Simulation summary

HSE06 predicts that TaCoMo [Imma] (1 + 1 superlattice) (remark: doubtful: it includes the strain energy of another functional's geometry) has a formation enthalpy of 0.2 eV/atom.

PBEsol predicts that V2Rh [C2/m] has a cell volume per atom of 13 Å³/atom.

SevenNet-0 (machine-learned potential) gives Cd4S2SeTe [I-4, No. 82] a single-crystal elastic constant C44 of 17.34 GPa, a highest phonon frequency at q = 0 for the cell used in the calculation of 232.1 cm-1, a Poisson's ratio (Voigt–Reuss–Hill average) of 0.371, a polycrystalline longitudinal elastic wave velocity v_l of 3.369 km/s, a polycrystalline transverse sound velocity of 1.526 km/s and a Debye temperature (elastic) of 165.9 K.

PBEsol gives AgAu [R-3m, No. 166] an electronic density of states near the Fermi level (within about 0.4 eV) of 0.273 states/eV per atom.

optB88-vdW gives ScHfN2 [P4/mmm] an electronic density of states near the Fermi level (within about 0.4 eV) of 0.218 states/eV per atom.

r2SCAN predicts that Cd2TeSSe4 [C2/m] (2 + 2 superlattice) has a formation enthalpy of -0.2 eV/atom.

HSE06 gives Ag2BaSb2 [I4/mmm, No. 139] (remark: doubtful: it includes the strain energy of another functional's geometry) a formation enthalpy of -0.6 eV/atom.

PBEsol predicts that Zn3Cd3SeSTe4 [Pm, No. 6] (1/1 SL) (remark: doubtful: the gap is so narrow that the bands may be inverted) has a m_h* (harmonic average over directions) of 0.133 m₀.

HSE06 gives VZrCN [Pmma, No. 51] a cell volume per atom of 11 Å³/atom.

LDA predicts that BiInMnHf6 [P-6, No. 174] (remark: doubtful: it includes the strain energy of another functional's geometry) has a formation enthalpy of -0.2 eV/atom.

MACE-MPA-0 (machine-learned potential) gives PtNiPd2Si2 [P21/m, No. 11] (2/2 SL) a cell volume per atom of 14 Å³/atom.

r2SCAN+D3(BJ) gives AuAgO2 [P21/m, No. 11] (2/2 SL) a cell volume per atom of 14 Å³/atom.